First-principles data

[RPBE ΔSCF on r2SCAN+rVV10 geometries] adsorbate-free Cu (111) facet, surface Cu atom (bonded to 9 Cu, and to O of the adsorbate; 0.1 Å above the adsorbate-free surface's top heavy atom) beside intact adsorbed SiMe3(OMe), adsorbed at a surface density of 1.14 × 10¹⁴ per cm² (remark: its lab check passed, but had no case like this): core-level Cu 2p3/2 binding energy (from the Fermi level, calibrated to one measured line) = 932.41 eV, core-level Cu 2p3/2 binding-energy shift (relative to the substrate's own line) = -0.40 eV
[r2SCAN ΔSCF on r2SCAN+rVV10 geometries] bare Cu2O (111) substrate, surface Cu atom (bonded to O, and to Cl of the adsorbate; 0.7 Å below the adsorbate-free surface's top heavy atom; one of 3 alike) beside the adsorbed product of the step HfCl4 → HfCl3* + Cl*, adsorbed at a surface density of 0.81 × 10¹⁴ per cm² (remark: its lab check passed, but had no case like this; another termination may be more stable; the surface is metastable, as it has a lower form; its calibration, in a metal, may not carry over; the product may have lower forms; less sure, as electrons probably drifted into a level that the hole pulls down; less sure for a transition metal in a compound): core-level Cu 2p3/2 binding energy (from the vacuum level of the adsorbate-free surface, calibrated to one measured line) = 937.31 eV